crystal & space group & system & functional & remark & electron affinity [eV] & lab value \\
\hline
Mg$_2$GeO$_4$ (magnesium orthogermanate) & Pbam & (010) surface, d$_{slab}$ = 4.5 Å & HISS & - & 2.13 & - \\
BaSnO$_3$ (barium stannate) & R$\bar{3}$ & (11$\bar{2}$0) surface, d$_{slab}$ = 5.7 Å & HSE12 & - & 2.13 & BaSnO3 (Pm-3m): electron affinity 3.91 eV \\
hafnium zirconium titanium selenide (Hf$_2$ZrTiSe$_8$) & C2/m & freestanding sheet, 3-layer slab & HSE12s & - & 5.20 & - \\
Bi$_2$O$_2$Se (bismuth oxyselenide) & C2/c & (100) surface, d$_{slab}$ = 8.3 Å & r2SCAN+D4 & - & 2.60 & - \\
In$_3$AlN$_3$P & P3m1 & (11$\bar{2}$0) surface, d$_{slab}$ = 5.3 Å & DFT (PBEsol) & - & 4.55 & - \\
ZrS3 & - & sheet & r2SCAN meta-GGA & - & 4.78 & - \\
SrSnS2 & P21/m & (001) surface, 11.8 Å film & r2SCAN meta-GGA & - & 2.01 & - \\
Cs$_3$Bi$_2$Cl$_9$ (cesium nonachlorodibismuthate) & P321 & (0001) surface, d$_{slab}$ = 9.4 Å & HSE06 hybrid DFT & - & 2.86 & - \\
Na$_2$Fe$_2$OSe$_2$ & I4/mmm & (100) surface, d$_{slab}$ = 8.0 Å & HSE06 hybrid DFT & doubtful & 2.78 & - \\
Hf2N2O & P21/m & (010) surface, 5.1 Å film & r2SCAN+rVV10 & - & 2.51 & - \\
In$_2$Se (indium(I) selenide) & P6$_3$/mmc & (0001) surface, d$_{slab}$ = 5.6 Å & DFT-LDA & - & 3.81 & - \\
CdZn$_4$S$_4$Se & I$\bar{4}$m2 & (100) surface, d$_{slab}$ = 5.8 Å & r2SCAN meta-GGA & - & 3.61 & - \\